First-principles data

rhombohedral As4 K1 Th3 (space group R-3m, No. 166) | DFT (r2SCAN) | mass density 7.21 g/cm³ | energy relative to competing phases -10 meV/atom | E_coh 5.16 eV atom⁻¹ | electronic density of states at the Fermi level N(EF) 0.28 per eV per atom